First-principles data

| formula | symmetry | system | functional | remark | change in total magnetization [Bohr magnetons] |
|---|---|---|---|---|---|
| luzonite-type In3GaAs4 | P-43m | neutral In vacancy, In-rich | r²SCAN+rVV10 | ends as As on In's site beside a vacancy of As | 0.9 |
| Cu$_2$ZnIn$_2$S$_5$ | No. 8 | neutral Zn monovacancy (V$_{Zn}$), Zn-rich regime | r2SCAN meta-GGA | ends as Cu on Zn's site beside a vacancy of Cu | 0.0 |
| Sr$_2$Bi$_2$O$_2$Te$_3$ | No. 12 | neutral Sr monovacancy (V$_{Sr}$), Sr-rich regime | r²SCAN+rVV10 | ends as Bi on Sr's site beside a vacancy of Bi | 0.0 |
| Ru$_9$Zn$_7$Sb$_8$ | No. 225 | neutral Sb monovacancy (V$_{Sb}$), 8c site (0.25, 0.25, 0.25), under Sb-rich conditions | r2SCAN meta-GGA | ends as Ru on Sb's site, 4.9 Å from a vacancy of Ru | 0.0 |
| Zr$_3$Ta$_2$C$_5$ | No. 166 | neutral Ta monovacancy (V$_{Ta}$), Ta-rich regime | r2SCAN meta-GGA | ends as Zr on Ta's site beside a vacancy of Zr | 0.0 |
| Mg$_2$Mn$_3$ScS$_8$ | No. 12 | neutral Mn monovacancy (V$_{Mn}$), under Mn-rich growth conditions, 2a site at x = 0, y = 0, z = 0 | r2SCAN meta-GGA | ends as Mg on Mn's site beside a vacancy of Mg | 2.7 |
| Bi4Ta2O11 | P-1 | neutral Ta vacancy, site 2i at 0.41 0.2 0.69, Ta-rich | r2SCAN meta-GGA | ends as Bi on Ta's site beside a vacancy of Bi | 1 |
| L12 CuAu$_3$ | - | neutral Au monovacancy (V$_{Au}$), Au-rich regime | r2SCAN meta-GGA | ends as Cu on Au's site, 4.9 Å from a vacancy of Cu | 0.0 |
| thiospinel NiCo$_2$S$_4$ | - | neutral Co monovacancy (V$_{Co}$), Co-rich regime | r2SCAN meta-GGA | ends as Ni on Co's site beside a vacancy of Ni | 0.0 |
| orthorhombic Cu$_2$ZnSiS$_4$ | - | neutral Zn monovacancy (V$_{Zn}$), Zn-rich regime | r2SCAN meta-GGA | ends as Cu on Zn's site beside a vacancy of Cu | 0.0 |